Formula  System  Theory  Remark  Infrared intensity per cell, sum of the two in-plane polarizations [km/mol]
α-cristobalite SiO2(101) with 4.9 single silanols per nm²  band of the O-H stretch of OH bonded to Si (one mode per cell) at the reacting site after the step O-HfCl3* + MeNH2 → O-HfCl2(NHMe)* + HCl (earlier: HfCl4 binds at O-H and loses Cl as HCl), 1.6 nm² cell  PBEsol  not checked against measurements; another conformer than in r2SCAN+rVV10; the product may have lower forms; rough, from few k-points  390